Computed values

Calculations on InGa5PAs5 in #156 with r²SCANh+SOC yield a calculated electronic band gap of 0.99 eV.
With LDA, we obtain for CdI2-type hafnium diselenide (ε_biax = -3.6% in the (0001) plane) a calculated electronic band gap of 0.00 eV. Experiment gives unstrained HfSe2 (P-3m1) a band gap of 1.13 eV.
With WC, we obtain for SrC2N2Se2 in C2/c a calculated electronic band gap of 3.31 eV.
With HSE06, we obtain for LiTiPdTl in #216 (cell parameters taken from LiTiPdAl) a calculated electronic band gap of 0.99 eV.
Calculations on CaZr2Ag2 in #139 with HSE06 yield a calculated electronic band gap of 0.00 eV.
Calculations on BaCuGa in P4/nmm (on the lattice of BaPdGa) with PBEsol yield a calculated electronic band gap of 0.00 eV.
Calculations on LaSc3N4 in #187 with MS2 yield a calculated electronic band gap of 0.00 eV.
With vdW-DF-cx, we obtain for BaCo2B2 in #139 a calculated electronic band gap of 0.00 eV.
With HSE06, we obtain for K3In2Cl5 in I4/mmm (on the lattice of K3In2Br5) a calculated electronic band gap of 3.15 eV.
Calculations on TaVSi2P2 in #99 with MN12-SX yield a calculated electronic band gap of 0.00 eV.
With LDA, we obtain for Ba2YAsO6 in #225 (cell parameters taken from Ba2ScAsO6) a calculated electronic band gap of 4.02 eV.
Calculations on AuIn in #141 with HISS yield a calculated electronic band gap of 0.00 eV. Experiment gives AuIn (phase not stated) a band gap of 0 eV (a metal, no gap).
With HSE06, we obtain for CdNiC2O6 in #148 (+2% (0001) biaxial strain, out-of-plane dimension fixed) a calculated electronic band gap of 4.92 eV.
Calculations on GaAl5Sb3As3 in #156 with WC yield a calculated electronic band gap of 0.00 eV.
Calculations on rock salt barium telluride in #225 with CAM-B3LYP yield a calculated electronic band gap of 5.06 eV.
Calculations on Mg3S2Se in Immm with HSE06 yield a calculated electronic band gap of 3.22 eV.
Calculations on Sc2C (discandium carbide) in #164 (ε_biax = +1% in the (0001) plane) with WC yield a calculated electronic band gap of 0.00 eV.
With M05, we obtain for CaCl2 in R-3m a calculated electronic band gap of 7.75 eV. In experiments on CaCl2 (Pnnm), the band gap is 10.5 eV (single crystal, XPS and quantum yield).
With MS-B86bl, we obtain for W2IrRu in I4/mmm a calculated electronic band gap of 0.00 eV.
With LDA, we obtain for ScAu4Sn in #191 (cell parameters taken from YAu4Sn) a calculated electronic band gap of 0.00 eV.
With HSE06, we obtain for LiIrS2 in #164 a calculated electronic band gap of 2.20 eV.
Calculations on Zn2Si in #225 with HSE12s yield a calculated electronic band gap of 0.00 eV.
With HSE12, we obtain for kesterite-type Ag2ZnGeS4 a calculated electronic band gap of 2.52 eV. In the lab, Ag2ZnGeS4 (tetragonal, I-42m) shows a band gap of 2.5 eV.
With HSE06, we obtain for BiInO3 in Pna21 a calculated electronic band gap of 4.18 eV.